Simulation summary

With rev-vdW-DF2 on r2SCAN+rVV10 geometries, we obtain for the reaction Si-O + H2S → Si-SH + H-O of one molecule with one Si-O bond in Si28B6P4O75 model of BPSG with three B and two P for every 14 Si (site selected as typical, Si–O distance 1.62 Å, first shell of 4 O for the attacked Si and 2 Si for the leaving O, Si–O–Si = 136°) (remark: the same calculation in r2SCAN+rVV10 missed its lab check on reaction energies; the glass is a bond-switching model) a net reaction energy E_rxn (reference: molecule in vacuum and empty glass matrix, negative values favorable) of 1.14 eV.
With r2SCAN+rVV10 on r2SCAN geometries, we obtain for the recoil ejection of SiF from the surface of reconstructed variant of F-bearing amorphous SiO2 (whole SiF group kicked along the outward surface normal, 3 Si–O bonds to the surface, group's Si atom 1.22 Å below the topmost atom, 1.45 nm² cell, 0 K) (remark: not checked against measurements; a learned potential made the glass) a frozen-geometry removal energy E_rem of neutral SiF of 16.44 eV.
With rev-vdW-DF2, we obtain for CC(O)O adsorbed on Ru(10-15) precovered with 14.8 O per nm² (1.35 nm² cell) (remark: the layer rearranges into a higher form than its reference, and a lower one may exist; the search may have missed a lower arrangement of the layer) a q_ads (Bader) of -0.95 e, a work function shift upon adsorption of 0.30 eV and a highest-frequency harmonic mode of the adsorbate of 1695 cm-1.
With ωB97M-V/SMD//B3LYP-D4, we obtain for the aqueous cleavage of the Hf-O bond of Hf(OH)3-OZr(OH)3 (a cluster model of doped or mixed HfO2) by HF with H3O⁺ (3 further explicit waters, etchant at 1 mol/L, its parts already together, a path on which the metal first binds the new group) (remark: this method missed its lab check; the metal has fewer neighbors than in many solids, so may react far more easily than its film; the metal may hold too few waters; ωB97M-V's barriers on metals are below measured ones; forms with a further bridge, which can be much lower, were left out) an in vacuo electronic energy contribution to the free energy of activation at 25 °C of 76.9 kJ mol⁻¹, an implicit solvation contribution to the free energy barrier at 25 °C of -23.9 kJ mol⁻¹, a ZPE contribution to ΔG‡ at 25 °C of 0.4 kJ mol⁻¹, a thermal enthalpy contribution to the Gibbs free energy of activation at 25 °C of -2.0 kJ mol⁻¹ and an entropic component of the activation free energy (−TΔS, 25 °C) of 4.3 kJ mol⁻¹.
With r2SCAN, we obtain for interstitial O near the interface of SiO2 on Si0.75Ge0.25(001) strained to Si (0.9 Å into the Si0.75Ge0.25 from interface 2, bonded to 2 Si at charge 0) (remark: one site in one model; shallow levels aren't counted; the defect moves or rebonds away from this site) an equilibrium defect charge state across the full band gap of Si0.75Ge0.25 of 0.00 e.
With r2SCAN, we obtain for a single interstitial Zn atom in a-Zn2SiO4 (total cell charge 0, mean over cells of the lowest-energy site) (remark: not checked against measurements; a learned potential made the glass; charge or spin leaves the guest in some cells) a heat of solution relative to bulk Zn of 0.45 eV and a solution energy with a gas-phase Zn atom as reference of -1.02 eV.
Calculations on the V_Ge-Sb_Ge associate in rutile GeO2 (q = -3) with r2SCAN yield an average Bader charge of 2 O atoms 1.4 Å from the defect center of -1.24 e, an average Bader charge of 2 O atoms 2.4 Å from the defect center of -1.20 e, an average Bader charge of 2 O atoms 2.5 Å from the defect center of -1.31 e, an average Bader charge of 2 O atoms 3.1 Å from the defect center of -1.27 e, a Bader charge on a single Ge atom at 3.1 Å from the defect centre of 2.58 e and an average Bader charge of 2 O atoms 3.2 Å from the defect center of -1.30 e.
Calculations on HF/H3O⁺-mediated cleavage of the Ti–N bond in aqueous solution (oxidised titanium nitride surface modelled as a Ti(OH)3-NH2 cluster) (3 additional explicit water molecules, 1 M pre-associated etchant, alternative to the lowest pathway found, incoming group binds to the metal first) with LC-ωPBE-D3(BJ)/SMD//B3LYP-D4 (remark: this method missed its lab check; the metal has fewer neighbors than in many solids, so may react far more easily than its film; the metal may hold too few waters; ωB97M-V's barriers on metals are below measured ones) yield a Δ‡G at 25 °C (greatest increase from the reactants or any preceding local minimum) of 43.1 kJ mol⁻¹.
Calculations on interstitial Mg in zinc-blende ZnS (F-43m) (in the lowest form on its migration path) with HSE06 (remark: a rival form or path lies close; not checked against measurements) yield a triply degenerate eigenvalue of the elastic dipole tensor (q = +2, EF = Ev, > 0 for dilatation of the crystal) of 12.3 eV.
Calculations on polar orthorhombic Hf0.5Zr0.5O2 (No. 29) with 3.12% of the anions replaced by N and 1.56% of the O sites vacant to balance charge ((111) layer biaxially strained by +2%, one Hf16Zr16O61N2 quasirandom cell, no configurational averaging) with r2SCAN (remark: not checked against measurements) yield a unit-cell parameter a of 5.319 Å, a lattice constant b of 5.096 Å and a lattice constant c of 5.123 Å.
With RPBE, we obtain for GB diffusion of Hf in the Σ5 (210)[001] symmetric tilt GB of fcc Rh (remark: the same calculation in r2SCAN missed its lab check) a segregation energy relative to the most stable site in bulk Rh (negative = favourable) of -0.46 eV.
Calculations on the reaction Sc(Me-amd)Cp2(g) + 1/2 Si2H6(g) → ScSi(s) + 5/2 CpH(g) + 3/2 HCN(g) + 11/4 H2(g) + 1/4 N2(g) (Me-amd: N,N'-dimethylacetamidinate) with ωB97M-V with measured sublimation enthalpies and rev-vdW-DF2's formation energy of the solid (remark: this method missed its lab check) yield an enthalpy change of the reaction at 298 K of 5.09 eV.
With ωB97X-D3(BJ), we obtain for the vapor-phase conversion of YCl3 to Y(CH3CH(CH3)O)Cl2 by protonolysis with CH3CH(CH3)OH (byproduct HCl) a reaction entropy ΔSr (298 K, 1 bar) of -10.5 J/(mol K) and a zero-point energy difference (products minus reactants) of -11.8 kJ mol⁻¹.
Calculations on an O atom (neighbours Ga at 1.88 Å (which has 5 O), Zn at 2.04 Å (4 O), In at 2.18 Å (4 O), In at 2.25 Å (6 O); 2.43 Å from the defect) at an O vacancy (charge +2; the missing O was bonded to 2 In and 1 Zn; nearest metals In at 1.7 Å, In at 2.4 Å, Zn at 2.8 Å, Ga at 3.1 Å and Zn at 3.5 Å) in amorphous oxide with a metal composition of In:Ga:Zn = 2:1:2 with LAK on r2SCAN geometries (remark: such values missed their lab check; a learned potential made the glass) yield a ¹⁷O NMR quadrupolar coupling parameter C_Q of 2.60 MHz and an asymmetry parameter of the nuclear quadrupole interaction of 0.40.
Calculations on a Zn atom (neighbours O at 1.89, 1.94, 2.02 and 2.08 Å; nearest metal In at 2.90 Å) in amorphous oxide with a metal composition of In:Ga:Zn = 5:1:6 (quenched structure 6, no defects) with HSE06 ΔSCF on r2SCAN geometries (remark: not checked against measurements; a learned potential made the glass) yield a Zn 2p core-level shift (CLS) from the mean Zn binding energy in the pristine film of 0.16 eV.
With r2SCAN-D4/SMD//B3LYP-D4, we obtain for aqueous Nb-O scission with HF2⁻ as the etching species (NbO(OH)2-ONbO(OH)2 cluster for Nb2O5) (3 extra explicit H2O, [etchant] = 1 M, incoming ligand coordinates to the metal first) (remark: this method missed its lab check; includes the metal's uptake of water; the metal may hold too few waters; forms with a further bridge, which can be much lower, were left out) a Gibbs free energy of the reactant complex relative to the separated reactants at 25 °C of -32.7 kJ mol⁻¹, a free energy of the second transition state (formation of the Nb–F bond) relative to the isolated reactants at 25 °C of -54.2 kJ mol⁻¹, a G_rel of intermediate 2 after coordination of a new non-water ligand to the metal and before bond cleavage (25 °C, reference: separated reactants) of -107.2 kJ mol⁻¹ and a relative Gibbs energy of the post-reaction complex (25 °C, separated reactants as zero) of -80.9 kJ mol⁻¹.
With LAK on r2SCAN geometries, we obtain for a Zn atom (with a share of the trapped electrons; neighbours O at 1.95, 1.98 and 2.03 Å; nearest metal Zn at 2.45 Å; 2.58 Å from the defect) at interstitial H (charge -1; as a hydroxyl; nearest metals Zn at 2.3 Å, Ga at 2.4 Å, Ga at 2.5 Å, Zn at 2.6 Å and Ga at 3.3 Å) in a-Ga-Zn-O (cation ratio Ga:Zn = 2:1) (remark: such values missed their lab check; a learned potential made the glass; it may ionize in a larger cell; metals trap two of the electrons) an electric quadrupole interaction constant C_Q(⁶⁷Zn) of 13.9 MHz and an asymmetry parameter of the nuclear quadrupole interaction of 0.29.
With r2SCAN molecular dynamics, we obtain for the recoil ejection of SiO from the surface of (10-10) facet of β-Si3N4, bare before replacement of 2 N by 3 O at 6.0 nm⁻² (whole SiO group kicked away from the surface along its normal, ligands shared with neighbours included, 3 Si-O and 1 O-Si surface bonds, Si 2.42 Å below the topmost atom, 1.32 nm² slab cell at 0 K, single trajectory, 29.02 eV recoil) a F_restoring on SiO at t = 47.76 fs of 4.07 eV/Å, a F_restoring on SiO at t = 63.71 fs of 3.16 eV/Å, a F_restoring on SiO at t = 87.63 fs of 0.86 eV/Å and a F_restoring on SiO at t = 124.79 fs of 0.13 eV/Å.
With rev-vdW-DF2 on r2SCAN+rVV10 geometries, we obtain for the reaction Si-CH3 + H2S → Si-SH + CH4 of one molecule with one Si-CH3 bond in low-k organosilicate glass (SiCOH) with a 1:1 CH3:Si ratio (Si22C22O33H66 supercell) (typical single bond (1.84 Å), attacked Si coordinated by O (1.62, 1.63, 1.63 Å) and C (1.84 Å), leaving C with 3 H and 1 Si neighbours at 111°, 111° and 111° to the bond) (remark: not checked against measurements; the glass is a bond-switching model) a relative energy ΔE of the reactant complex (free gas + empty glass = 0) of -0.21 eV.
With rev-vdW-DF2, we obtain for Al substitution for Si at the Si-terminated CoSi2(111) ∥ bilayer graphene CSL interface (1 solute per 1.10 nm², 3:7 surface-cell coincidence, twist 10.9°, graphene strain 0.1% and 0.1%) (remark: not checked against measurements; an idealized interface, with no sites tried inside the graphene) an E_seg,min (from a substitutional site in bulk CoSi2, negative if bound) of -0.03 eV.
Calculations on (Be_Sr)_1 in wurtzite SrO, 16-f.u. cell (P1 symmetry, relaxed to zero stress) with r2SCAN+rVV10 (remark: not checked against measurements; the wurtzite cell's phonons weren't tested) yield an average length of the bonds to strontium of 2.476 Å, an effective number of nearest neighbors around Sr of 4.7, an average length of the bonds to beryllium of 1.614 Å and an effective number of nearest neighbors around Be of 3.
Calculations on the F_i-P_Si associate in 4H-SiC (#186) (4H polytype, charge +1, spin 1/2, on the quasi-cubic site of Si, about C1 symmetry, nucleus: Si with 4 C at 1.87 to 1.89 Å, 4.39 Å from the atom with the most spin) with DD-PBE0 on HSE06 geometries (remark: this charge is never the stable one; the isotropic part lacks core polarization) yield a ²⁹Si a_iso of -15.9 MHz and a silicon-29 dipolar hyperfine coupling constant (A∥ − A_iso)/2 of -2.85 MHz.
With RPBE, we obtain for Ti substituting for Al at the coincidence interface of RuAl(110) with Ti-terminated TiN(111) (one solute atom per 1.64 nm², matched at 13:21 surface cells, rotated by 11.3°, TiN strained by 1.7% and -1.2%) (remark: not checked against measurements; an idealized interface, with no sites tried inside the TiN) an E_seg,min (from a substitutional site in bulk RuAl, negative if bound) of 0.01 eV.
With detailed balance with unit sticking on rev-vdW-DF2, we obtain for CH3C(CH2)NH2 adsorbed on Al/Cu-terminated θ-CuAl2(101) (remark: this method missed its lab check on binding energies) a log₁₀ of the desorption rate coefficient in s⁻¹ at 200 °C of 7.3, a log₁₀ of the desorption rate coefficient in s⁻¹ at 300 °C of 8.9 and a log₁₀ of the desorption rate coefficient in s⁻¹ at 400 °C of 10.0.
Calculations on CO adsorbed on silicon-terminated PtSi(011) (lattice axes b < a < c) with a precoverage of 12.7 Pt per nm² (supercell area of 1.58 nm²) with rev-vdW-DF2 (remark: the surface itself rearranges; the layer rearranges into a lower form than its reference; an adsorbed state may be short-lived; the layer has a lower arrangement that the search missed; the layer is metastable) yield a d(C_ads–Pt_surf), shortest of 1.98 Å and a d(C–O) in the adsorbate of 1.17 Å.
With HSE06, we obtain for the Ga_i defect in fluorite CaF2 (lowest-energy structure on the migration pathway) (remark: a rival form or path lies close; not checked against measurements) a triply degenerate eigenvalue of the elastic dipole tensor (q = +1, EF = Ev, > 0 for dilatation of the crystal) of 11.2 eV.
Calculations on gaseous SeH(iPr) (name: hydrido(isopropyl)selenium) with binary-encounter-Bethe (BEB) theory on G0W0 levels//ωB97X-D3(BJ) (remark: this method missed its lab check) yield a peak electron-impact TICS of 13.8 Å².
Calculations on an O atom (neighbours In at 2.05 Å (which has 4 O), Zn at 2.08 Å (5 O), In at 2.20 Å (6 O), In at 2.26 Å (6 O); 1.77 Å from the defect) at an O vacancy (charge +2; the missing O was bonded to 4 In; nearest metals In at 2.0 Å, In at 2.2 Å, In at 2.3 Å, In at 2.3 Å and Ga at 3.4 Å) in amorphous oxide with a metal composition of In:Ga:Zn = 10:1:1 with LAK on r2SCAN geometries (remark: such values missed their lab check; a learned potential made the glass) yield a ¹⁷O NMR quadrupolar coupling parameter C_Q of -2.34 MHz and an asymmetry parameter of the nuclear quadrupole interaction of 0.72.
With r2SCAN+rVV10, we obtain for one H2 molecule in amorphous Na2Si2O5 (at one cell's bottleneck, in a ring of 2 Na, 4 Si and 6 O atoms, centred 2.25 Å from the nearest atom of the undisturbed glass, closest contact H to O 2.10 Å) (remark: not checked against measurements; a learned potential made the glass; one of the path's saddles is unconfirmed, so the barrier may be too low) an Ea for permeation (highest transition state on the easiest route through the glass vs. the free gas) of 0.42 eV, an ETS − E_min for diffusion (TS: highest point of the easiest path through the glass, min: lowest-energy site) of 0.60 eV and a ΔZPE (permeation barrier) of 0.14 eV.
With transition-state theory on HSE06-D3(BJ)//r2SCAN+rVV10, we obtain for the reaction NH3(g) + CH3* → NH2* + CH4(g) (exchange with a surface group; the molecule's H atom bonds to the surface group's C atom, and the rest of the molecule stays on the surface) at a surface Ga atom on otherwise clean GaN(10-10) under +1.5% in-plane strain (neighbouring N atom carrying H, lateral cell area 1.35 nm²) (remark: not checked against measurements) a log₁₀ of the rate of crossing the barrier from the gas, per free site, in s⁻¹, at p = 1 Torr and T = 700 °C of 1.7, a log₁₀ of the rate of crossing the barrier from the gas, per free site, in s⁻¹, at p = 1 Torr and T = 900 °C of 1.8, a log₁₀ of the rate of crossing the barrier from the gas, per free site, in s⁻¹, at p = 1 Torr and T = 1100 °C of 1.9, a log10(k/s⁻¹) from the adsorbed state at 700 °C of 5.1, a log10(k/s⁻¹) from the adsorbed state at 900 °C of 6.5 and a log10(k/s⁻¹) from the adsorbed state at 1100 °C of 7.5.
With PBEsol, we obtain for a 6-atom Re cluster on bare Ta-terminated θ-TaN(0001) (lowest total energy among the structures sampled, no cluster-surface reaction) (remark: the same calculation in r2SCAN+rVV10 missed its lab check; a larger cell may hold a lower, longer shape) an energy per atom to break the cluster up completely into isolated adatoms on the surface of 0.28 eV, a single-atom removal energy, referenced to an isolated adatom on the surface of 0.45 eV, an energy per atom relative to the bulk metal of 0.88 eV, an Eb/n relative to isolated gas-phase atoms (positive = bound) of 7.90 eV, a dissociation energy into adsorbed 4-atom and 2-atom clusters of 0.77 eV and a dissociation energy into adsorbed 3-atom and 3-atom clusters of 1.19 eV.
With r2SCAN, we obtain for the Pd_Zr defect in monoclinic ZrO2 (total magnetic moment 1 μB for q = -1 and 0 μB for q = -2, metastable configuration at q = -2) (remark: a lower electronic state was found; such energies were too low in their lab check) a photon energy of vertical emission on electron capture at charge -1, if radiative of 0.56 eV and a vertical absorption energy for exciting an electron from the defect at charge -2 to the conduction band of 2.40 eV.